Computed values

trigonal Te (P3_121, no. 152), +1.5% shear strain between [1-100] and [0001]
functional: optB88-vdW
lowest optical phonon at the zone centre (negative if imaginary): 65.01 cm⁻¹

Mg2PbBiBr3 (magnesium lead bismuth bromide) (P4/mmm, no. 123)
functional: PET-OMat-S (machine-learned potential)
lowest optical phonon at the zone centre (negative if imaginary): -127.2 cm⁻¹

SnTiS2Se2 (P2/m, no. 10), on the lattice of SnHfS2Se2
functional: PBE+D3(BJ)
lowest optical phonon at the zone centre (negative if imaginary): -75.90 cm⁻¹

Ta2O5 (tantalum oxide) (Cmmm, no. 65), +3% uniaxial strain along [100]
functional: PET-OMAD-S (machine-learned potential)
lowest optical phonon at the zone centre (negative if imaginary): -48.56 cm⁻¹

BN (F-43m), +2.4% uniaxial strain along [110], other dimensions held
functional: non-SCC DFTB (tight binding)
lowest optical phonon at the zone centre (negative if imaginary): 771.2 cm⁻¹

In6As2PSb3 (P31m)
functional: GGA-PBE
lowest optical phonon at the zone centre (negative if imaginary): 34.76 cm⁻¹

intermetallic ThZn2 (P6/mmm, no. 191), +2.4% shear strain between [1-100] and [11-20]
functional: PET-MAD-S 1.6 (machine-learned potential)
lowest optical phonon at the zone centre (negative if imaginary): 98.13 cm⁻¹

cristobalite-like BAsO4, +1% uniaxial strain along [110]
functional: GGA-PBE
lowest optical phonon at the zone centre (negative if imaginary): 195.6 cm⁻¹

GeSiN2O (Cm, no. 8), -0.5% biaxial strain in the (001) plane
functional: GGA-PBE
lowest optical phonon at the zone centre (negative if imaginary): 207.3 cm⁻¹

InGaAsSb (R3m, no. 160), +3.6% biaxial strain in the (0001) plane
functional: revPBE
lowest optical phonon at the zone centre (negative if imaginary): 42.36 cm⁻¹

tetragonal ZrO2, +2% uniaxial strain along [001], other dimensions held
functional: GGA-PBEsol
lowest optical phonon at the zone centre (negative if imaginary): 93.11 cm⁻¹

rhombohedral Sb (R-3m)
functional: GGA-PBEsol
lowest optical phonon at the zone centre (negative if imaginary): 88.42 cm⁻¹

hexagonal close-packed Al
functional: r²SCAN
lowest optical phonon at the zone centre (negative if imaginary): 160.2 cm⁻¹

2H-CuAlO2 (P63/mmc)
functional: GGA-PBEsol
lowest optical phonon at the zone centre (negative if imaginary): 72.51 cm⁻¹

Al3As2Sb (P3m1)
functional: DFT-LDA
lowest optical phonon at the zone centre (negative if imaginary): 51.58 cm⁻¹

NbBiO5 (niobium bismuth oxide) (Cc, no. 9)
functional: SevenNet-l3i5 (machine-learned potential)
lowest optical phonon at the zone centre (negative if imaginary): 85.57 cm⁻¹

A15 Mo3Os (Pm-3n, no. 223), +2.4% biaxial strain in the (001) plane
functional: PET-OMat-S (machine-learned potential)
lowest optical phonon at the zone centre (negative if imaginary): 99.57 cm⁻¹

CdZnHg2Te4 (cadmium zinc mercury telluride) (P-42m, no. 111), +2% uniaxial strain along [001]
functional: DFT-LDA
lowest optical phonon at the zone centre (negative if imaginary): 21.32 cm⁻¹

Ge3Sn (C2/m, no. 12)
functional: PET-OMat-S (machine-learned potential)
lowest optical phonon at the zone centre (negative if imaginary): 58.29 cm⁻¹

Li2Sr2Mg2O5 (lithium strontium magnesium oxide) (P-3m1, no. 164)
functional: rigid-ion Morse (force field)
lowest optical phonon at the zone centre (negative if imaginary): 90.57 cm⁻¹

CuZn5O6 (copper zinc oxide) (P31m, no. 157)
functional: MACE-MPA-0 (machine-learned potential)
lowest optical phonon at the zone centre (negative if imaginary): 80.76 cm⁻¹

Al2Nb (P6/mmm), on the lattice of Al2Mo
functional: SevenNet-l3i5 (machine-learned potential)
lowest optical phonon at the zone centre (negative if imaginary): 168.8 cm⁻¹

PbSn2SSe2 (P-3m1), -3.6% biaxial strain in the (11-20) plane, other dimensions held
functional: GGA-PBEsol
lowest optical phonon at the zone centre (negative if imaginary): 61.91 cm⁻¹

GeTiO4 (Cmmm, no. 65)
functional: GGA-PBE
lowest optical phonon at the zone centre (negative if imaginary): 66.44 cm⁻¹